Sc4CON2(101) (I4/mmm, no. 139), half a layer of ScO termination above ScN by r²SCAN → average surface stress (f_xx + f_yy)/2 (positive in tension) 0.5 N/m
Ba3Al2F12 (Pnnm, no. 58), Al_i by DD-RSH-CAM → triple donor level (+3/+2) above E_v 8.00 eV, triple donor level (+3/+2) below E_c 5.00 eV, double donor level (+2/+1) above E_v 8.39 eV, double donor level (+2/+1) below E_c 4.60 eV, donor level (+1/0) above E_v 10.22 eV, donor level (+1/0) below E_c 2.77 eV